Within PET-OMat-S (machine-learned potential), Ba4Ag3Al in Pmm2 is found to have a Debye temperature derived from elastic moduli of 130.6 K. Within MACE-MPA-0 (machine-learned potential), MnCu₃Fe₆Al₆ in C2 is found to have a formation enthalpy of -0.19 eV atom⁻¹.